Calculations on S on O's site next to a vacancy of O in monoclinic HfO2 (space group P21/c) (in its lowest form at each charge) with DFT-r2SCAN (remark: the supercell may bias an open shell's anisotropy; not checked against measurements) yield a dE_f/dε_∥ ((001) biaxial strain, tension positive, charge state +1, EF = E_VBM) of -191 meV/% and a strain derivative of the defect formation energy under uniaxial tension along [100], charge state +1, Fermi level at the VBM of -15 meV/%. Calculations on La on Hf's site next to W on Hf's site in HfZrO4 (space group Pc) (an ordered alloy, in its lowest form at each charge) with DFT-r2SCAN (remark: the supercell may bias an open shell's anisotropy; not checked against measurements) yield a biaxial strain coefficient of the formation energy, (001) plane, tensile strain positive, charge state q = 0 of -181 meV/% and a strain coefficient of the formation energy for uniaxial stress along [100], tension positive, charge state q = 0 of -49 meV/%. Calculations on Cr on Sn's site in rutile SnO2 (space group P42/mnm) (in its lowest form at each charge) with DFT-r2SCAN (remark: the spin is unsure; the supercell may bias an open shell's anisotropy; not checked against measurements) yield a dE_f/dε_∥ ((001) biaxial strain, tension positive, charge state +1, EF = E_VBM) of 133 meV/% and a strain derivative of the defect formation energy under uniaxial tension along [100], charge state +1, Fermi level at the VBM of 27 meV/%. With DFT-r2SCAN, we obtain for a pair made of a Zr-on-Si substitution and a N-on-O substitution in α-quartz SiO2 (space group P3221) (lowest-energy structure taken separately for each charge) (remark: the pair may not be bound; the supercell may bias an open shell's anisotropy; not checked against measurements) a biaxial strain coefficient of the formation energy, (001) plane, tensile strain positive, charge state q = 0 of -101 meV/%, a lowest slope of formation energy vs. tensile strain among defect orientations, uniaxial stress along [100], charge 0 of -79 meV/% and a strain derivative of the defect formation energy for uniaxial stress along [100] (tensile strain positive), charge state 0, maximum over defect orientations of 26 meV/%.